{"formula": "amorphous SiO2 with 4.1 OH/nm²", "case": "Mo(CO)6 adsorbed on a full inhibitor layer of butyl(dimethylamino)dimethylsilane (bound by SiMe2(nBu)(NMe2) + H* → SiC6H15* + C2H7N; 2.1 per nm²), less one molecule per cell,, surface cell area 1.45 nm², p = 10 Pa", "xc": "transition-state theory on r²SCAN+rVV10", "remark": "not checked against measurements; one patch of a glass that a learned potential made; the slab has a lower form; with estimated vibrations", "log10 of the equilibrium site occupancy (fraction of sites) by the intact molecule at 250 °C, neglecting reactions": -7.7}
{"formula": "non-crystalline In-Zn oxide of metal composition In:Zn = 1:1", "case": "O vacancy (charge +1; the missing O was bonded to 4 In; nearest metals In at 1.9 Å, In at 2.2 Å, In at 2.7 Å, In at 2.7 Å and Zn at 3.1 Å)", "xc": "r2SCAN", "remark": "not checked against measurements; a learned potential made the glass; it may ionize in a larger cell; this form is never the stable one in HSE06", "root-mean-square width of the entire electron spin resonance spectrum arising from indium, gallium and hydrogen hyperfine interactions [mT]": 361.3, "second-moment width √M2 of the full In, Ga and H ESR hyperfine envelope omitting the nucleus with the largest share of M2 [mT]": 50.8, "participation ratio (PR) of the spin density as a fraction of a roughly 160-atom cell": 0.072}
{"formula": "zinc-blende Si0.5Ge0.5", "case": "silicon monovacancy, an ordered alloy, charge -2, spin 1, about C3v symmetry, nucleus: Si with 4 Ge at 2.40 to 2.41 Å, 6.22 Å from the atom with the most spin, mean of 6 alike", "xc": "DD-PBE0 on HSE06 geometries", "remark": "the ground state is unsure; the isotropic part lacks core polarization", "Si-29 contact hyperfine constant [MHz]": -4.86, "anisotropic HF interaction constant b for ²⁹Si (defined by A∥ = a + 2b) [MHz]": -1.08}
{"formula": "In-Ga-Zn oxide (amorphous, 2:1:2 metal atomic ratio)", "case": "Zn atom (bonded to 4 O at 1.87 to 2.13 Å), no defects, quench #2", "xc": "LAK on r²SCAN geometries", "remark": "such values missed their lab check; a learned potential made the glass", "⁶⁷Zn NMR quadrupolar coupling parameter C_Q [MHz]": -30.4}
{"formula": "reaction SiCH3* → CH3* + Si* on Si-terminated hexagonal MoSi2(10-11)", "xc": "rev-vdW-DF2", "remark": "this method missed its lab check", "forward activation barrier from the adsorbed reactant [eV]": 1.46}
{"formula": "gas-phase reaction Co(thd)2 → Co(thd) + thd", "case": "thd: 2,2,6,6-tetramethyl-3,5-heptanedionato", "xc": "a collision-limit estimate on r²SCAN-D4//PBE0-D3(BJ)", "remark": "not checked against measurements", "log10 of the upper limit to the high-pressure-limit rate constant (s⁻¹) at 200 °C": -27.3, "log10 of the upper limit to the high-pressure-limit rate constant (s⁻¹) at 300 °C": -18.7, "log10 of the upper limit to the high-pressure-limit rate constant (s⁻¹) at 400 °C": -12.7}
{"formula": "pristine m-HfO2(-111) surface", "case": "band of the skeletal bend at Hf bonded to three Cl and two O (mixed with the antisymmetric Hf-O stretch of O bonded to four Hf; antisymmetric Hf-O stretch of O bonded to three Hf; the lower in wavenumber of 2 such; one mode per cell) at the reacting site after the step HfCl4 → HfCl3* + Cl*, computational cell 1.3 nm² in area", "xc": "PBEsol", "remark": "such values missed their lab check in r2SCAN+rVV10; the product may have lower forms; less sure, as it couples to atoms that were held", "harm. freq. [1/cm]": 448}
{"formula": "the reaction Al(N(CH3)2)3* + TiCl4* → Al(N(CH3)2)3Cl* + TiCl3* on Al-terminated γ-TiAl(110)", "xc": "RPBE//rev-vdW-DF2", "E_act vs. separately adsorbed reactants [eV]": 1.09}